SiH(CH3)3 adsorbed on Ru(0001) precovered with 3.1 Me-amd per nm², 1.59 nm² cell, Me-amd: N,N'-dimethylacetamidinate by RPBE//rev-vdW-DF2 (remark: the same calculation in rev-vdW-DF2 missed its lab check on clean surfaces; it may split as it lands; the clean surface's cell may differ in width) -> adsorption energy difference from the bare surface (positive if weaker) -0.11 eV
CH2OH adsorbed on Mo(321) precovered with 2.4 (Cp) per nm², 1.67 nm² cell by r2SCAN+rVV10//rev-vdW-DF2 (remark: the same calculation in rev-vdW-DF2 missed its lab check on clean surfaces; the layer has a lower arrangement that the search missed; the clean surface's cell may differ in width) -> adsorption energy difference from the bare surface (positive if weaker) 0.64 eV
CH3CH2I adsorbed on Rh(111) precovered with 1.3 hfac per nm², 1.57 nm² cell, hfac: hexafluoroacetylacetonate by RPBE//rev-vdW-DF2 (remark: the same calculation in rev-vdW-DF2 missed its lab check on clean surfaces; the clean surface's cell may differ in width) -> adsorption energy difference from the bare surface (positive if weaker) -0.07 eV